Simulation summary

tetragonal Mg3 N4 Sr1 Ti1 (space group #88); r2SCAN shifted to the HSE06 gap; direct absorption onset at α = 1 μm⁻¹: 3.85 eV; calculated absorption onset relative to the band gap: 0.25 eV; direct absorption onset at α = 10 μm⁻¹: 4.17 eV; direct absorption coefficient at 589 nm: 0.00 per μm; photovoltaic efficiency limit of a 0.5 μm film from direct optical transitions: 0.2 %
monoclinic C₁₀H₈CuN₁₀ (space group #14); r2SCAN+rVV10 shifted to the HSE06 gap; direct absorption onset at α = 1 μm⁻¹: 3.71 eV; calculated absorption onset relative to the band gap: 0.13 eV; direct absorption onset at α = 10 μm⁻¹: 4.30 eV; direct absorption coefficient at 589 nm: 0.00 per μm; photovoltaic efficiency limit of a 0.5 μm film from direct optical transitions: 0.4 %
monoclinic Cu1 F9 Pd2 Rb3 (space group #12); r2SCAN shifted to the HSE06 gap; direct absorption onset at α = 1 μm⁻¹: 3.14 eV; calculated absorption onset relative to the band gap: 0.01 eV; direct absorption onset at α = 10 μm⁻¹: 3.41 eV; direct absorption coefficient at 589 nm: 0.00 per μm; photovoltaic efficiency limit of a 0.5 μm film from direct optical transitions: 3.1 %
monoclinic Co(IO₃)₂·4H₂O (space group #14); r2SCAN+rVV10 shifted to the HSE06 gap; direct absorption onset at α = 1 μm⁻¹: 4.83 eV; calculated absorption onset relative to the band gap: 0.64 eV; direct absorption onset at α = 10 μm⁻¹: 6.04 eV; direct absorption coefficient at 589 nm: 0.00 per μm; photovoltaic efficiency limit of a 0.5 μm film from direct optical transitions: 0.0 %
monoclinic Ce1 Cl8 Na2 Sc1 (space group #10); r2SCAN+U shifted to the HSE06 gap; direct absorption onset at α = 1 μm⁻¹: 5.72 eV; calculated absorption onset relative to the band gap: 1.54 eV; direct absorption onset at α = 10 μm⁻¹: 6.61 eV; direct absorption coefficient at 589 nm: 0.00 per μm; photovoltaic efficiency limit of a 0.5 μm film from direct optical transitions: 0.0 %
monoclinic Cs₂Zn(SO₄)₂·6H₂O (space group #14); r2SCAN shifted to the HSE06 gap; direct absorption onset at α = 1 μm⁻¹: 7.97 eV; calculated absorption onset relative to the band gap: 1.21 eV; direct absorption onset at α = 10 μm⁻¹: 8.82 eV; direct absorption coefficient at 589 nm: 0.00 per μm; photovoltaic efficiency limit of a 0.5 μm film from direct optical transitions: 0.0 %
trigonal F6 K1 Li1 Pd1 (space group #149); r2SCAN shifted to the HSE06 gap; direct absorption onset at α = 1 μm⁻¹: 4.66 eV; calculated absorption onset relative to the band gap: 0.04 eV; direct absorption onset at α = 10 μm⁻¹: 4.76 eV; direct absorption coefficient at 589 nm: 0.00 per μm; photovoltaic efficiency limit of a 0.5 μm film from direct optical transitions: 0.0 %
triclinic VO(HPO₄)·4H₂O (space group #2); r2SCAN+U+rVV10 shifted to the HSE06 gap; direct absorption onset at α = 1 μm⁻¹: 4.23 eV; calculated absorption onset relative to the band gap: 0.18 eV; direct absorption onset at α = 10 μm⁻¹: 6.61 eV; direct absorption coefficient at 589 nm: 0.00 per μm; photovoltaic efficiency limit of a 0.5 μm film from direct optical transitions: 0.0 %
La3FeGaS7 (space group P63); r2SCAN shifted to the HSE06 gap; direct absorption onset at α = 1 μm⁻¹: 3.61 eV; calculated absorption onset relative to the band gap: 0.98 eV; direct absorption onset at α = 10 μm⁻¹: 3.82 eV; direct absorption coefficient at 589 nm: 0.00 per μm; photovoltaic efficiency limit of a 0.5 μm film from direct optical transitions: 1.5 %
monoclinic Cs1 O12 P3 U2 (space group #14); r2SCAN+U shifted to the HSE06 gap; direct absorption onset at α = 1 μm⁻¹: 3.82 eV; calculated absorption onset relative to the band gap: 0.65 eV; direct absorption onset at α = 10 μm⁻¹: 5.98 eV; direct absorption coefficient at 589 nm: 0.00 per μm; photovoltaic efficiency limit of a 0.5 μm film from direct optical transitions: 1.1 %
monoclinic O1 Rb1 S2 U1 (space group #11); r2SCAN+rVV10 shifted to the HSE06 gap; direct absorption onset at α = 1 μm⁻¹: 3.12 eV; calculated absorption onset relative to the band gap: 0.11 eV; direct absorption onset at α = 10 μm⁻¹: 4.47 eV; direct absorption coefficient at 589 nm: 0.00 per μm; photovoltaic efficiency limit of a 0.5 μm film from direct optical transitions: 1.6 %
monoclinic iron(III) tantalate (FeTaO₄) (space group #12); r2SCAN+U shifted to the HSE06 gap; direct absorption onset at α = 1 μm⁻¹: 3.96 eV; calculated absorption onset relative to the band gap: 0.13 eV; direct absorption onset at α = 10 μm⁻¹: 4.17 eV; direct absorption coefficient at 589 nm: 0.00 per μm; photovoltaic efficiency limit of a 0.5 μm film from direct optical transitions: 0.0 %
rhombohedral Cl6 Na1 Sr2 Tl1 (space group #146); r2SCAN+rVV10 shifted to the HSE06 gap; direct absorption onset at α = 1 μm⁻¹: 5.33 eV; calculated absorption onset relative to the band gap: 0.02 eV; direct absorption onset at α = 10 μm⁻¹: 5.76 eV; direct absorption coefficient at 589 nm: 0.00 per μm; photovoltaic efficiency limit of a 0.5 μm film from direct optical transitions: 0.0 %
triclinic C₁₂H₃₄Gd₂N₂O₂₆P₄ (space group #2); r2SCAN+rVV10 shifted to the HSE06 gap; direct absorption onset at α = 1 μm⁻¹: 6.13 eV; calculated absorption onset relative to the band gap: 0.57 eV; direct absorption onset at α = 10 μm⁻¹: 6.47 eV; direct absorption coefficient at 589 nm: 0.00 per μm; photovoltaic efficiency limit of a 0.5 μm film from direct optical transitions: 0.0 %
orthorhombic Cl7 Dy2 Rb1 (space group #62); r2SCAN+rVV10 shifted to the HSE06 gap (remark: 4f levels left out); direct absorption onset at α = 1 μm⁻¹: 6.03 eV; calculated absorption onset relative to the band gap: 0.22 eV; direct absorption onset at α = 10 μm⁻¹: 6.53 eV; direct absorption coefficient at 589 nm: 0.00 per μm; photovoltaic efficiency limit of a 0.5 μm film from direct optical transitions: 0.0 %
monoclinic F7 Tl4 V1 (space group #12); r2SCAN+U shifted to the HSE06 gap; direct absorption onset at α = 1 μm⁻¹: 4.61 eV; calculated absorption onset relative to the band gap: 1.09 eV; direct absorption onset at α = 10 μm⁻¹: 5.85 eV; direct absorption coefficient at 589 nm: 0.00 per μm; photovoltaic efficiency limit of a 0.5 μm film from direct optical transitions: 0.1 %
tetragonal Ag1 Br4 Co1 Tl1 (space group #82); r2SCAN+U+rVV10 shifted to the HSE06 gap; direct absorption onset at α = 1 μm⁻¹: 3.32 eV; calculated absorption onset relative to the band gap: 0.19 eV; direct absorption onset at α = 10 μm⁻¹: 4.84 eV; direct absorption coefficient at 589 nm: 0.00 per μm; photovoltaic efficiency limit of a 0.5 μm film from direct optical transitions: 2.0 %
hexagonal K3 Nb3 O13 Si2 (space group #190); r2SCAN shifted to the HSE06 gap; direct absorption onset at α = 1 μm⁻¹: 3.93 eV; calculated absorption onset relative to the band gap: 0.22 eV; direct absorption onset at α = 10 μm⁻¹: 4.65 eV; direct absorption coefficient at 589 nm: 0.00 per μm; photovoltaic efficiency limit of a 0.5 μm film from direct optical transitions: 0.2 %
monoclinic Br8 K1 Pu2 Tl1 (space group #10); r2SCAN+rVV10 shifted to the HSE06 gap; direct absorption onset at α = 1 μm⁻¹: 4.27 eV; calculated absorption onset relative to the band gap: 1.14 eV; direct absorption onset at α = 10 μm⁻¹: 5.58 eV; direct absorption coefficient at 589 nm: 0.00 per μm; photovoltaic efficiency limit of a 0.5 μm film from direct optical transitions: 0.5 %
monoclinic Cl4 Cs2 F2 Hf1 (space group #12); r2SCAN+rVV10 shifted to the HSE06 gap; direct absorption onset at α = 1 μm⁻¹: 5.97 eV; calculated absorption onset relative to the band gap: 0.19 eV; direct absorption onset at α = 10 μm⁻¹: 6.04 eV; direct absorption coefficient at 589 nm: 0.00 per μm; photovoltaic efficiency limit of a 0.5 μm film from direct optical transitions: 0.0 %
tetragonal Cr1 O8 Pa1 Si2 (space group #119); r2SCAN+U shifted to the HSE06 gap; direct absorption onset at α = 1 μm⁻¹: 3.09 eV; calculated absorption onset relative to the band gap: 0.07 eV; direct absorption onset at α = 10 μm⁻¹: 3.12 eV; direct absorption coefficient at 589 nm: 0.00 per μm; photovoltaic efficiency limit of a 0.5 μm film from direct optical transitions: 3.4 %
KLiTmF5 (space group P21/c); r2SCAN shifted to the HSE06 gap (remark: 4f levels left out); direct absorption onset at α = 1 μm⁻¹: 9.64 eV; calculated absorption onset relative to the band gap: 0.07 eV; direct absorption onset at α = 10 μm⁻¹: 10.58 eV; direct absorption coefficient at 589 nm: 0.00 per μm; photovoltaic efficiency limit of a 0.5 μm film from direct optical transitions: 0.0 %
rhombohedral Cs2 Cu3 F12 Pd1 (space group #166); r2SCAN shifted to the HSE06 gap; direct absorption onset at α = 1 μm⁻¹: 3.01 eV; calculated absorption onset relative to the band gap: 0.02 eV; direct absorption onset at α = 10 μm⁻¹: 3.10 eV; direct absorption coefficient at 589 nm: 0.00 per μm; photovoltaic efficiency limit of a 0.5 μm film from direct optical transitions: 4.5 %
Li(H2SO4)3(HSO4) (space group P1); r2SCAN+rVV10 shifted to the HSE06 gap; direct absorption onset at α = 1 μm⁻¹: 9.32 eV; calculated absorption onset relative to the band gap: 1.17 eV; direct absorption onset at α = 10 μm⁻¹: 10.02 eV; direct absorption coefficient at 589 nm: 0.00 per μm; photovoltaic efficiency limit of a 0.5 μm film from direct optical transitions: 0.0 %
monoclinic C₄H₄O₄Pb (space group #14); r2SCAN+rVV10 shifted to the HSE06 gap; direct absorption onset at α = 1 μm⁻¹: 4.94 eV; calculated absorption onset relative to the band gap: 0.22 eV; direct absorption onset at α = 10 μm⁻¹: 5.35 eV; direct absorption coefficient at 589 nm: 0.00 per μm; photovoltaic efficiency limit of a 0.5 μm film from direct optical transitions: 0.0 %
Cs3RbW2S8 (space group P-3m1); r2SCAN+rVV10 shifted to the HSE06 gap; direct absorption onset at α = 1 μm⁻¹: 3.18 eV; calculated absorption onset relative to the band gap: 0.14 eV; direct absorption onset at α = 10 μm⁻¹: 3.25 eV; direct absorption coefficient at 589 nm: 0.00 per μm; photovoltaic efficiency limit of a 0.5 μm film from direct optical transitions: 3.0 %
KNa4I5 (space group Immm); r2SCAN shifted to the HSE06 gap + SOC; direct absorption onset at α = 1 μm⁻¹: 4.42 eV; calculated absorption onset relative to the band gap: 0.04 eV; direct absorption onset at α = 10 μm⁻¹: 5.63 eV; direct absorption coefficient at 589 nm: 0.00 per μm; photovoltaic efficiency limit of a 0.5 μm film from direct optical transitions: 0.0 %
KMn(SeO4)2 (space group P-1); r2SCAN shifted to the HSE06 gap; direct absorption onset at α = 1 μm⁻¹: 3.16 eV; calculated absorption onset relative to the band gap: 0.02 eV; direct absorption onset at α = 10 μm⁻¹: 3.19 eV; direct absorption coefficient at 589 nm: 0.00 per μm; photovoltaic efficiency limit of a 0.5 μm film from direct optical transitions: 2.1 %
hexagonal calcium sulfate (CaSO₄) (space group #181); r2SCAN shifted to the HSE06 gap; direct absorption onset at α = 1 μm⁻¹: 8.51 eV; calculated absorption onset relative to the band gap: 0.90 eV; direct absorption onset at α = 10 μm⁻¹: 8.98 eV; direct absorption coefficient at 589 nm: 0.00 per μm; photovoltaic efficiency limit of a 0.5 μm film from direct optical transitions: 0.0 %
rhombohedral Cs1 H2 K1 Pt1 (space group #160); r2SCAN+rVV10 shifted to the HSE06 gap; direct absorption onset at α = 1 μm⁻¹: 3.40 eV; calculated absorption onset relative to the band gap: 0.17 eV; direct absorption onset at α = 10 μm⁻¹: 3.53 eV; direct absorption coefficient at 589 nm: 0.00 per μm; photovoltaic efficiency limit of a 0.5 μm film from direct optical transitions: 1.6 %
rhombohedral O6 Ra3 Se1 (space group #148); r2SCAN shifted to the HSE06 gap; direct absorption onset at α = 1 μm⁻¹: 5.10 eV; calculated absorption onset relative to the band gap: 0.79 eV; direct absorption onset at α = 10 μm⁻¹: 5.58 eV; direct absorption coefficient at 589 nm: 0.00 per μm; photovoltaic efficiency limit of a 0.5 μm film from direct optical transitions: 0.0 %
monoclinic Cr2 Eu1 K1 O8 (space group #12); r2SCAN shifted to the HSE06 gap; direct absorption onset at α = 1 μm⁻¹: 3.35 eV; calculated absorption onset relative to the band gap: 0.03 eV; direct absorption onset at α = 10 μm⁻¹: 4.02 eV; direct absorption coefficient at 589 nm: 0.00 per μm; photovoltaic efficiency limit of a 0.5 μm film from direct optical transitions: 1.8 %